Simulation summary

Formula, Space group, Case, Theory, Theoretical electronic band gap [eV]
Ag2HgGeSeTe3, Cm, "(010) surface plane, 13.3 Å thick film", HSE06 hybrid DFT, 1.21
CaLaAuZn, F-43m, "(110) surface, 5.2 Å film", HSE06 hybrid DFT, 0.00
Mg6Pt5Ag, P2/m, "(001) surface plane, 6.8 Å thick film", HSE06 hybrid DFT, 0.00
YAg2Al, Fm-3m, "(110) surface plane, 9.5 Å thick film", HSE06 hybrid DFT, 0.00
Zr2Mo3Ge4, P21/c, -, HSE06 hybrid DFT, 0.00
Y2Au2Bi, P4/mbm, -, HSE06 hybrid DFT, 0.00
SnGe4Se4Te, R3m, "(11-20) surface plane, 4.0 Å thick film", HSE06 hybrid DFT, 1.50
In4S2Se3Te, Pm, "sheet, 1 layer", HSE06+D3, 0.89